Computed values

trigonal NbMo3S4Se4 (No. 156), (0001)-plane biaxial strain: +4.5%
functional: PBE+D3(BJ)
density of states within about 0.4 eV of the Fermi level: 0.252 states/eV per atom
energy relative to the unstrained cell: 50.65 meV/atom
mean in-plane stress, positive in tension: 9.135 GPa

monoclinic Hf2Zr3MoN6 (No. 8), (100)-plane biaxial strain: -0.75%
functional: PBEsol
density of states within about 0.4 eV of the Fermi level: 0.358 states/eV per atom

monoclinic TiMo2SnSe8 (No. 12), uniaxial strain ∥ [001]: -2%
functional: PBEsol
density of states within about 0.4 eV of the Fermi level: 0.496 states/eV per atom
energy relative to the unstrained cell: 1.352 meV/atom
uniaxial stress, positive in tension: -1.004 GPa

hexagonal NbMo3S8 (No. 187), uniaxial strain ∥ [0001]: +1.5%
functional: PBE+D2
density of states within about 0.4 eV of the Fermi level: 0.188 states/eV per atom

orthorhombic Ba10InAl10Bi (No. 25)
functional: PBE
density of states within about 0.4 eV of the Fermi level: 0.529 states/eV per atom

orthorhombic ZrNbTi2O8 (No. 21)
functional: r2SCAN
remark: doubtful: the average over energy may be far from the value at the Fermi level itself, and can even change the other way
density of states within about 0.4 eV of the Fermi level: 0.290 states/eV per atom

monoclinic TaNb2V3N6 (No. 6), uniaxial strain ∥ [010]: -3%
functional: PBEsol
density of states within about 0.4 eV of the Fermi level: 0.165 states/eV per atom
energy relative to the unstrained cell: 15.44 meV/atom
uniaxial stress, positive in tension: -17.76 GPa

hexagonal Nb6AlSiC4 (No. 187)
functional: revPBE
density of states within about 0.4 eV of the Fermi level: 0.401 states/eV per atom

Pt4Ge3Si3 (Pm), +6.75% shear strain between [100] and [001]
functional: LDA
density of states within about 0.4 eV of the Fermi level: 0.261 states/eV per atom

monoclinic NbMo3 (No. 10)
functional: PBEsol
density of states within about 0.4 eV of the Fermi level: 0.525 states/eV per atom

orthorhombic NbMoReWS8 (No. 25), (010)-plane biaxial strain: +2%
functional: PBE+D3(BJ)
density of states within about 0.4 eV of the Fermi level: 0.342 states/eV per atom
energy relative to the unstrained cell: 9.295 meV/atom
mean in-plane stress, positive in tension: 4.497 GPa

hexagonal LaNi2Zn (No. 194)
functional: PBEsol
density of states within about 0.4 eV of the Fermi level: 0.654 states/eV per atom

hexagonal Fe3C2Ge (No. 194)
functional: LAK
density of states within about 0.4 eV of the Fermi level: 0.484 states/eV per atom
spin polarisation near the Fermi level: -51.67 %
largest spin moment on one atom: 2.774 μB

NbWO4 (Pmn21)
functional: PBEsol
density of states within about 0.4 eV of the Fermi level: 0.431 states/eV per atom

NbVW2Ge4Si4 (Pmmm)
functional: PBEsol
density of states within about 0.4 eV of the Fermi level: 0.321 states/eV per atom

tetragonal Ta3VS10 (No. 99)
functional: PBEsol
density of states within about 0.4 eV of the Fermi level: 0.487 states/eV per atom
spin polarisation near the Fermi level: 18.70 %
largest spin moment on one atom: 0.787 μB

orthorhombic TaWMo2S8 (No. 25), uniaxial strain ∥ [100]: +1.2%
functional: PBE+D3(BJ)
density of states within about 0.4 eV of the Fermi level: 0.216 states/eV per atom
energy relative to the unstrained cell: 1.597 meV/atom
uniaxial stress, positive in tension: 2.474 GPa

trigonal PbSi3C2Ge2 (No. 156), at the lattice parameters of SnSi3C2Ge2
functional: LDA
density of states within about 0.4 eV of the Fermi level: 0.250 states/eV per atom

monoclinic MoGeSi (No. 11), +3% strain along [100], no Poisson relaxation
functional: PBE
density of states within about 0.4 eV of the Fermi level: 0.153 states/eV per atom
energy relative to the unstrained cell: 12.23 meV/atom
uniaxial stress, positive in tension: 8.434 GPa

312 MAX phase Ti3C2Ge, uniaxial strain ∥ [1-100]: -3%
functional: WC
density of states within about 0.4 eV of the Fermi level: 0.312 states/eV per atom

monoclinic Zr3Nb2O10 (No. 12)
functional: LDA
remark: doubtful
density of states within about 0.4 eV of the Fermi level: 0.481 states/eV per atom

trigonal NbW3S7Se (No. 156)
functional: r2SCAN+D3(BJ)
density of states within about 0.4 eV of the Fermi level: 0.200 states/eV per atom

NbVN2 (P-6), +3% biaxial strain in the (0001) plane
functional: r2SCAN
density of states within about 0.4 eV of the Fermi level: 0.176 states/eV per atom
energy relative to the unstrained cell: 39.55 meV/atom
mean in-plane stress, positive in tension: 20.69 GPa

orthorhombic RuCo3PdSi10 (No. 44)
functional: rSCAN
density of states within about 0.4 eV of the Fermi level: 0.349 states/eV per atom

WReO6 (P4/mmm)
functional: LAK
remark: doubtful
density of states within about 0.4 eV of the Fermi level: 0.167 states/eV per atom

rhombohedral TiTaCo8Cu2 (No. 160), -3% strain along [0001], no Poisson relaxation
functional: PBEsol
density of states within about 0.4 eV of the Fermi level: 1.228 states/eV per atom
spin polarisation near the Fermi level: -45.59 %
largest spin moment on one atom: 0.994 μB
energy relative to the unstrained cell: 12.31 meV/atom
uniaxial stress, positive in tension: -12.09 GPa

CsBiRe2O8 (P-3m1), -3% biaxial strain in the (0001) plane
functional: r2SCAN
density of states within about 0.4 eV of the Fermi level: 0.426 states/eV per atom
energy relative to the unstrained cell: 5.909 meV/atom
mean in-plane stress, positive in tension: -1.484 GPa

Ti6CN5 (P-3m1), on the lattice of Hf6CN5
functional: PBEsol
density of states within about 0.4 eV of the Fermi level: 0.521 states/eV per atom

monoclinic ordered W0.5Mo0.5SeTe (No. 11), (001)-plane biaxial strain: -1.6%
functional: PBE+D3(BJ)
density of states within about 0.4 eV of the Fermi level: 0.308 states/eV per atom
energy relative to the unstrained cell: 6.524 meV/atom
mean in-plane stress, positive in tension: -2.878 GPa

trigonal TiW2CN2 (No. 156), 2 GPa
functional: r2SCAN
density of states within about 0.4 eV of the Fermi level: 0.474 states/eV per atom

Sr10Ge3Si3 (F222), +1.5% biaxial strain in the (100) plane
functional: PBEsol
remark: doubtful
density of states within about 0.4 eV of the Fermi level: 0.474 states/eV per atom

orthorhombic TiRu3O8 (No. 71), (001)-plane biaxial strain: +1.6%
functional: PBE+D2
density of states within about 0.4 eV of the Fermi level: 0.699 states/eV per atom